Simulation summary

Within DFT (LDA), HgMg2S3 (P63mc) is found to have a computed lowest direct band-gap energy E_dir of 0.876 eV.
Fe3Ag (Pm-3m) was studied in DFT (PBE), where its total magnetic moment per atom equals 2.04 μB/atom.
RuAg3 (Cmmm) was studied in PET-OMat-S (machine-learned potential), where its cell volume per atom equals 16.7 Å3/atom.
Within DFT (PBEsol), FeCo2Ni (P4/mmm) is found to have a DOS within ~0.2 eV of EF of 0.909 states/eV per atom, a spin polarization P close to the Fermi level of -57.66 % and a highest spin magnetic moment among all atomic sites of 2.599 μB.